First-principles data

* diffusion of the interstitial C along the Σ3 (111)[1-10] symmetric tilt grain boundary in CsCl-type RuAl: r2SCAN (remark: not checked against measurements) point-defect segregation energy from bulk RuAl (negative if exothermic) 0.38 eV